DFT results

| Compound | Symmetry | Case | Functional | Near-Fermi-level density of states (DOS, window half-width ≈ 0.4 eV) [states/eV per atom] |
|---|---|---|---|---|
| Ti2NbN3 | Immm | W_Ti center, 25% W-doped, under -2% (010) epitaxial strain | DFT (LDA) | 0.385 |
| Ir3CuZn4 | I4/mmm | Li_Zn center, doped with 25% lithium | DFT (LDA) | 0.583 |
| Cu2SiTe4 | P-42m | Ag_Cu center, 1 in every 8 substituted | r2SCAN+SOC | 0.607 |
| Ta2Co | I4/mcm | Pb substituting for Ta, 25% Pb | vdW-DF3-opt2 | 0.865 |